Computed values

HSE12 run on monoclinic SbGaS2Te (space group Cc, no. 9), iodine at the tellurium position (I_Te), 1 out of 6 finished: net spin moment of the cell = 1 μB, largest spin moment on one atom = 0.477 μB
rMS-RPBEl run on orthorhombic Sc2S3 (space group Fddd, no. 70), tin at the sulfur position (Sn_S) (site 1 of 2), 1 out of 24 finished: net spin moment of the cell = 1.999 μB, largest spin moment on one atom = 0.532 μB
PBEsol+D3(BJ) run on trigonal Al3B3P4As2 (space group P3m1, no. 156), neutral vacant arsenic site (Va_As) (4-fold site), periodic cell with 48 atoms (remark: doubtful: the moment doesn't fit the electron count, so bands are partly filled on this k-mesh) finished: net spin moment of the cell = 0.579 μB, largest spin moment on one atom = 0.068 μB
rMS-RPBEl run on monoclinic YInGeS4 (space group P21, no. 4), zirconium at the yttrium position (Zr_Y), 1 out of 4 finished: net spin moment of the cell = 0.997 μB, largest spin moment on one atom = 0.524 μB
r2SCAN run on rhombohedral NiCr2TiO6 (space group R3, no. 146), neutral titanium-on-chromium antisite defect (Ti_Cr) (site 1 of 2), periodic cell with 40 atoms finished: net spin moment of the cell = 14 μB, largest spin moment on one atom = 2.616 μB
PBEsol run on Na2LiIrCl6 (space group R3), Pb substituting for Na (site 1 of 2), 1 in 8 finished: net spin moment of the cell = 1 μB, largest spin moment on one atom = 0.152 μB
r2SCAN run on kagome-staircase Ni3V2O8, ruthenium at the vanadium position (Ru_V), 1 out of 4 finished: net spin moment of the cell = 11 μB, largest spin moment on one atom = 1.623 μB
r2SCAN run on monoclinic CuFeI4 (space group C2, no. 5), neutral vacant iodine site (Va_I) (site 2 of 2), periodic cell with 36 atoms finished: net spin moment of the cell = 1 μB, largest spin moment on one atom = 3.552 μB
LDA (VWN) run on A-type Y2O3, tungsten at the yttrium position (W_Y), 1 out of 18 finished: net spin moment of the cell = 3 μB, largest spin moment on one atom = 1.588 μB
LDA run on Al4N3P (space group Pm), Si substituting for P, 1 in 4 (remark: doubtful) finished: net spin moment of the cell = 0.244 μB, largest spin moment on one atom = 0.016 μB
PBEsol+D3(BJ) run on stannite Cu2HgSiTe4, tin at the mercury position (Sn_Hg), 1 out of 4 (remark: doubtful) finished: net spin moment of the cell = 0.002 μB
r2SCAN run on Ti4AgCu3Al4 (space group Amm2), neutral Al vacancy (next to 1 Ag, 2 Al, 3 Cu and 6 Ti), 36-atom cell (remark: doubtful) finished: net spin moment of the cell = 16.37 μB
r2SCAN run on rhombohedral Ca2RuAgO6 (space group R3, no. 146), potassium at the calcium position (K_Ca) (site 1 of 2), 1 out of 14 finished: net spin moment of the cell = 6 μB, largest spin moment on one atom = 1.270 μB
BLYP run on β-Lu2Si2O7, barium at the lutetium position (Ba_Lu), 1 out of 6 finished: net spin moment of the cell = 0.961 μB, largest spin moment on one atom = 0.169 μB
r2SCAN+D3(BJ) run on rhombohedral In3Al5P8 (space group R3m, no. 160), neutral interstitial aluminum (Al_i), periodic cell with 48 atoms (remark: doubtful) finished: net spin moment of the cell = 0.086 μB, largest spin moment on one atom = 0.003 μB
mBEEF run on akimotoite (MgSiO3), tantalum at the magnesium position (Ta_Mg), 1 out of 8 finished: net spin moment of the cell = 3 μB, largest spin moment on one atom = 2.009 μB
LDA run on hexagonal Ga4Se3S (space group P-6m2, no. 187), cadmium at the gallium position (Cd_Ga) (site 2 of 4), 12.5% Cd doping (remark: doubtful) finished: net spin moment of the cell = 0.008 μB, largest spin moment on one atom = 0.002 μB
r2SCAN run on orthorhombic HfO2 (space group Pbcn, no. 60), nitrogen at the oxygen position (N_O), 1 out of 16 finished: net spin moment of the cell = 1 μB, largest spin moment on one atom = 0.693 μB
PBEsol+SOC run on orthorhombic CuInSiO4 (space group Imma, no. 74), bismuth at the silicon position (Bi_Si), 1 out of 6 finished: net spin moment of the cell = 0.995 μB, largest spin moment on one atom = 0.340 μB, largest orbital moment on one atom, in size = 0.024 μB
r2SCAN run on tetragonal Na2CdGeSe4 (space group I-4, no. 82), antimony at the germanium position (Sb_Ge), 1 out of 4 finished: net spin moment of the cell = 1 μB, largest spin moment on one atom = 0.150 μB
SOGGA run on CsNbP2O8 (space group C2/m), F substituting for O (site 1 of 3), 1 in 24 finished: net spin moment of the cell = 1.001 μB, largest spin moment on one atom = 0.287 μB
HSE06 run on orthorhombic MoO3 (space group Pnna, no. 52), neutral fluorine in an interstitial position (F_i), periodic cell with 32 atoms (remark: doubtful) finished: net spin moment of the cell = 0.000 μB, largest spin moment on one atom = 0.153 μB
r2SCAN+rVV10 run on orthorhombic HMnNiO3 (space group Cmc21, no. 36), neutral lithium in an interstitial position (Li_i), periodic cell with 24 atoms (remark: doubtful) finished: net spin moment of the cell = 0.084 μB, largest spin moment on one atom = 3.764 μB
PBEsol run on tetragonal Fr4TiSe4 (space group I-42m, no. 121), neutral vacant francium site (Va_Fr), periodic cell with 36 atoms (remark: doubtful) finished: net spin moment of the cell = 0.473 μB, largest spin moment on one atom = 0.074 μB